DFT results

CuPtF6 (space group Cc); r2SCAN; saturation magnetization 0.12 T
Ta₈Co (space group I4/mmm); r2SCAN; saturation magnetization 0.026 T; Fermi-level spin polarization 8 %
InTiVI₆ (space group C2); r2SCAN+U+rVV10; saturation magnetization 0.14 T
Nb₁₄FePt (space group P4/mmm); r2SCAN; saturation magnetization 0.039 T; Fermi-level spin polarization -9 %
KCuOsBr₆ (space group P312); r2SCAN+rVV10; saturation magnetization 0.087 T; Fermi-level spin polarization -100 %
BaSr₁₂ (space group I4/m); r2SCAN; saturation magnetization 0.038 T; Fermi-level spin polarization -8 %
K2FeMo2O8·2H2O (space group P-1); r2SCAN+U; saturation magnetization 0.18 T
Rb₂Pu(PO₄)₂ (space group P3̄); r2SCAN; saturation magnetization 0.20 T